formula; symmetry; case; method; remark; result
α-quartz SiO2; P3221; Y on Si's site, net spin 1 μB at charge 0 and 0 μB at charge -1; r2SCAN; "it has rearranged away from the named sites; such values missed their lab check"; emission width at 0 K (electron capture at charge 0) 0.52 eV
pyridine adsorbed on Si(111), with one H on each top Si atom; -; coverage 0.87 per nm², intact; ωB97M-V//r²SCAN+rVV10; not checked against measurements; adsorption energy (negative if bound) -0.39 eV
the reaction CH3CH2CH2CH3* → CH3CH2CH2CH2* + H* on Pt(111); -; -; harmonic transition-state theory on rev-vdW-DF2; this method missed its lab check on barriers; "log10 of the forward rate constant in s⁻¹ (200 °C) 6.2; log10 of the forward rate constant in s⁻¹ (300 °C) 7.3; log10 of the forward rate constant in s⁻¹ (400 °C) 8.0; log10 of the backward rate constant in s⁻¹ (300 °C, per site at unit coverages) 6.2; log10 of the reaction probability per collision from the gas (300 °C) -3.5"
InCl3/TiN(100) adsorption system with a bare substrate; -; undissociated, 0.86 molecules/nm²; r²SCAN+rVV10; partly dissociated, with a bond stretched by over 18%; "net Bader charge on the adsorbate -1.44 e; work function change on adsorption 1.34 eV"
isolated Ru adatom on Cu(111) whose top layer contains Zn at a fraction of 1/4; -; -; transition-state theory on PBEsol with r²SCAN+rVV10's prefactor; "not checked against measurements; the added element's arrangement is assumed"; "rate per path of hopping in the easiest direction (25 °C) 1.2e+09 s⁻¹; rate per path of hopping in the easiest direction (100 °C) 5.4e+09 s⁻¹; rate per path of hopping in the easiest direction (250 °C) 2.9e+10 s⁻¹; rate per path of hopping in the easiest direction (400 °C) 7.3e+10 s⁻¹"
Ru(0001) surface with a 1/4 ML p(2×2) oxygen adlayer in hcp hollow sites; -; "surface Ru atom (bonded to H, O and 9 Ru; 1.1 Å below the adsorbate-free surface's top heavy atom; one of 2 alike) beside reacted SiH3(NiPr2) (split into C6H14NSi (on O and Ru) and 3 × H (on Ru)), θ = 0.99 nm⁻²"; r²SCAN+rVV10; other products may be lower; "bond length Ru-H 1.86 Å; bond length Ru-O 2.02 Å; shortest bond length Ru-Ru 2.57 Å; longest bond length Ru-Ru 2.84 Å"
the reaction TiBr4* + AlCl2* → AlBrCl2* + TiBr3* on Al-terminated Al3Ti(110); -; -; RPBE//rev-vdW-DF2; the program warned about an electronic state; activation barrier from the separately adsorbed reactants 0.35 eV
gas-phase reaction Al(N(CH3)2)F2 → Al(CH3N)F2 + CH3; -; -; RPBE//PBE0-D3(BJ); not checked against measurements; reaction enthalpy at 298 K 327.6 kJ/mol
gas-phase reaction Mg(iPr)2 → MgH(iPr) + propene; -; -; PBE0-D3(BJ); not checked against measurements; "activation enthalpy at 298 K (one step) 124.1 kJ/mol; activation entropy at 298 K and 1 bar (one step) -1 J/(mol K)"
cleavage of the Si–F bond in Si(SiH3)3–F (a cluster model of halogen-etched silicon) by H3PO4 in aqueous solution; -; 3 additional explicit water molecules, 1 M etchant, associative mechanism; PBE0-D3(BJ)/SMD//B3LYP-D4; this method missed its lab check; "Gibbs energy of the reactant complex relative to the separated reactants (25 °C) 24.6 kJ/mol; Gibbs energy of the intermediate relative to the separated reactants (adduct, 25 °C) 51.7 kJ/mol; Gibbs energy of the second transition state relative to the separated reactants (Si-F breaks and H transfer, 25 °C) 65.6 kJ/mol; Gibbs energy of the product complex relative to the separated reactants (25 °C) 12.6 kJ/mol"
θ-TaN; P-6m2, no. 187; structure optimized with r2SCAN; PBEsol + Boltzmann transport with a constant mean free path; "the same calculation in r2SCAN missed its lab check; its Fermi surface is small, so slight doping could change this greatly"; "ordinary weak-field Hall coefficient at 295 K (negative if electron-like) (field along a) 125 ×10⁻¹⁰ m³/C; ordinary weak-field Hall coefficient at 295 K (negative if electron-like) (field along c) 77.4 ×10⁻¹⁰ m³/C; ordinary weak-field Hall coefficient at 295 K (negative if electron-like) (averaged over directions) 109 ×10⁻¹⁰ m³/C"
dangling bond on a silicon atom with two Si and one O nearest neighbors, in the vicinity of the HfO2/Si(001) interface; -; 0.6 Å into the Si from interface 2, the lower (001) face of Si against HfO2, total charge 0, reaction: Si-H + H′2 → Si-H′ + HH′; HSE06 + transition-state theory with a kT/h prefactor; "one path at one site in one model; the products have a lower arrangement; this method missed its lab check"; "log10 of the zero-point-corrected reverse rate per second (at 125 °C) -3.3; log10 of the zero-point-corrected reverse rate per second (at 400 °C) 3.6"
gas-phase negative ion formation via e⁻ + HOCO → C(OH) + O⁻; -; parent molecule: hydroxyformyl radical; ωB97M-V//ωB97X-D3(BJ); not checked against measurements; thermochemical threshold energy at 0 K 5.09 eV
amorphous TiO2 surface bearing 4.1 OH groups per nm²; -; bis(ethylbenzene)molybdenum adsorbed, surface cell area 1.46 nm²; r²SCAN+rVV10; "not checked against measurements; an electron probably moves on adsorption; one patch of a glass that a learned potential made; the adsorbed molecule is an ion"; molecular adsorption energy (negative if bound) -1.72 eV
freestanding corundum-type Al2O3 (α phase, R-3c) nanosheet with (0001) faces and a thickness of 5 cation layers; -; pristine surface, indexed using lattice parameters 4.8, 4.8 and 13.0 Å; r²SCAN on r²SCAN+rVV10 geometries; not checked against measurements; "surface energy (mean of both faces) 1.92 J/m²; energy relative to the bulk α (corundum, R-3c) phase 469.0 meV per cation; magnitude of the difference between its faces' vacuum levels 0.01 eV"
I atom transfer from adsorbed MoOI3 to the Si-terminated (112) surface of tetragonal MoSi2, leaving MoOI2*; -; -; optB88-vdW//rev-vdW-DF2; this method puts whole depositions too far uphill; reaction energy (each species adsorbed separately) -0.46 eV
gas-phase reaction GaMe3(OMe2) → GaMe3 + Me2O; -; -; a collision-limit estimate on ωB97M(2)//PBE0-D3(BJ); not checked against measurements; "log10 of an upper bound on the high-pressure rate constant in s⁻¹ (200 °C) 11.9; log10 of an upper bound on the high-pressure rate constant in s⁻¹ (300 °C) 12.8"
the gas-phase reaction SiH3Et → SiH2Et + H; -; -; a collision-limit estimate on ωB97M-V//PBE0-D3(BJ); not checked against measurements; "log10 of an upper bound on the high-pressure rate constant in s⁻¹ (200 °C) -26.3; log10 of an upper bound on the high-pressure rate constant in s⁻¹ (300 °C) -18.7; log10 of an upper bound on the high-pressure rate constant in s⁻¹ (400 °C) -13.4"
amorphous-phase InGaZnO4; -; "O atom (neighbours Ga at 1.84 Å (which has 4 O), In at 2.17 Å (6 O), In at 2.21 Å (4 O); 2.61 Å from the defect) at an O vacancy (charge +1; the missing O was bonded to 3 In and 1 Ga; nearest metals In at 2.0 Å, In at 2.1 Å, In at 2.4 Å, Ga at 2.4 Å and Ga at 2.9 Å)"; r2SCAN; "a learned potential made the glass; this form is never the stable one in HSE06"; "net s spin on the atom (in its PAW sphere) 0.006 electrons; net p spin on the atom (in its PAW sphere) 0.049 electrons"
the reaction Al(N(CH3)3)* → Al* + N(CH3)3* on Rh(111) precovered with 11.9 AlF per nm²; -; 1.01 nm² cell; harmonic transition-state theory on RPBE//rev-vdW-DF2; "the layer rearranges into a higher form than its reference, and a lower one may exist; the search may have missed a lower arrangement of the layer; only an estimate, as no saddle converged"; "log10 of the forward rate constant in s⁻¹ (200 °C) 13.0; log10 of the forward rate constant in s⁻¹ (300 °C) 13.1; log10 of the forward rate constant in s⁻¹ (400 °C) 13.1; log10 of the backward rate constant in s⁻¹ (300 °C, per site at unit coverages) 8.9"
the gas-phase dissociative electron attachment e⁻ + MoCl5(SH) → MoCl5⁻ + SH; -; -; ωB97M-V//ωB97X-D3(BJ); "not checked against measurements; far from the other functionals"; thermochemical threshold energy at 0 K -3.95 eV
the gas-phase dissociative ionization e⁻ + MoO2Me → Mo(O)Me⁺ + O + 2 e⁻; -; -; r²SCAN-D4//ωB97X-D3(BJ); not checked against measurements; thermochemical threshold energy at 0 K 14.35 eV
a free-standing (011) film of 8 cation layers cut from polar orthorhombic (Pca21) HfO2; -; polar axis c, with 4 H2O taken up on each face and 1 × (H⁺ taken off on the positive face and H⁺ added on the negative face) per 37 Å² cell; r²SCAN+rVV10; "not checked against measurements; some molecules are loosely bound and turn easily; sensitive to the arrangement of H"; vacuum level at the polarization's positive face minus that at its negative face 1.57 eV
SrPtSb; P-6m2; r2SCAN structure; PBEsol; without dispersion, so weakly bound layers or chains may lie too far apart; "ballistic conductance per area (across the (0001) plane) 0.268 ×10¹⁵ S/m²; ballistic conductance per area (across the (10-10) plane) 0.495 ×10¹⁵ S/m²; ballistic conductance per area (across the (11-20) plane) 0.516 ×10¹⁵ S/m²; ballistic conductance per area (across the (10-11) plane) 0.449 ×10¹⁵ S/m²"